Computed values

crystal; case; theory; remark; result
amorphous-phase InGaZnO4; "In atom (bonded to 6 O; 2.71 Å from the defect) at interstitial H (charge +1; as a hydroxyl; nearest metals Zn at 2.4 Å, In at 2.7 Å, In at 2.9 Å, Zn at 2.9 Å and In at 2.9 Å)"; HSE06 on r²SCAN geometries; "such values missed their lab check, which had only other elements; a learned potential made the glass; includes a lasting rearrangement of the glass"; ¹¹⁵In quadrupolar coupling constant C_Q -223 MHz
RuCl(NH2)⁺ formation from gas-phase RuCl2(NH2) (e⁻ + RuCl2(NH2) → RuCl(NH2)⁺ + Cl + 2e⁻); -; B2GP-PLYP-D3(BJ)//ωB97X-D3(BJ); not checked against measurements; thermodynamic threshold (T = 0 K) 11.72 eV